C2H5(ads) → CH3CH(ads) + H(ads) on Si-terminated IrSi(011) (axes b < a < c) by optB88-vdW//rev-vdW-DF2 (remark: the same calculation in rev-vdW-DF2 missed its lab check) => Ea from the adsorbed reactant 1.10 eV
reaction RuCp2* → Ru(cyclo[CCHCHCHCH])(Cp)* + H* on Ru(0001) precovered with 1.9 (Cp) per nm², 1.59 nm² cell by rev-vdW-DF2 (remark: this method missed its lab check on clean surfaces' barriers) => Ea from the adsorbed reactant 0.06 eV
ZnF* → Zn* + F* on Rh(111) by optB88-vdW//rev-vdW-DF2 (remark: the same calculation in rev-vdW-DF2 missed its lab check) => Ea from the adsorbed reactant 0.67 eV
SiH2OH(ads) → SiH2(ads) + OH(ads) on Mo(110) by r²SCAN+rVV10//rev-vdW-DF2 (remark: the same calculation in rev-vdW-DF2 missed its lab check) => Ea from the adsorbed reactant 0.57 eV